First-principles data

1. a shorted capacitor of wurtzite Al0.75Sc0.25N (0001) between N-ended ZrN(111) electrodes, 8 cation planes thick, ordered alloy with zigzag chains of the rarer cation, rock-salt ZrN strained to fit the film, single domain, at the interface that the polarization points away from: r2SCAN+rVV10 (remark: not checked against measurements; an electrode reconstructed; an interface reacted; the film reconstructed here) areal density of contacts from the film's N to the electrode's Zr 11.1 per nm², shortest length of contacts from the film's N to the electrode's Zr 2.16 Å, mean length of contacts from the film's N to the electrode's Zr 2.18 Å, areal density of contacts from the film's Sc to the electrode's N 2.8 per nm², shortest length of contacts from the film's Sc to the electrode's N 2.26 Å, mean length of contacts from the film's Sc to the electrode's N 2.26 Å
2. wurtzite-type GaN(0001) capacitor with Zr-terminated ZrN(111) electrodes at zero bias, 8 cation planes thick, rock-salt ZrN strained to fit the film, abrupt single-domain model, at the interface that the polarization points away from: r2SCAN+rVV10 (remark: not checked against measurements) areal density of contacts from the film's N to the electrode's Zr 34.2 per nm², shortest length of contacts from the film's N to the electrode's Zr 2.50 Å, mean length of contacts from the film's N to the electrode's Zr 2.51 Å, areal density of contacts from the film's Ga to the electrode's Zr 34.2 per nm², shortest length of contacts from the film's Ga to the electrode's Zr 3.06 Å, mean length of contacts from the film's Ga to the electrode's Zr 3.07 Å